Computed values

crystal & space group & case & theory & result \\
\hline
orthorhombic Sr-Pd-Pt compound SrPd3Pt2 & #65 & - & DFT-PBEsol & density of states within about 0.4 eV of the Fermi level 0.756 states/eV per atom; energy of mixing from SrPt5 and SrPd5 in the P6/mmm structure -32.64 meV/atom \\
rhombohedral zinc indium aluminum oxide ZnInAlO4 & #160 & - & HSE03 & theoretical widest gap near the Fermi level 3.216 eV; theoretical gap between filled and empty levels 3.216 eV \\
monoclinic hafnium tin oxide HfSnO4 & #14 & (010) slab, 9.6 Å thick film & DFT-PBEsol & theoretical smallest direct gap 2.443 eV \\
FeCo3 & Pmmm & (110) surface, 4.0 Å film & DFT-PBE & net moment 1.95 μB/atom \\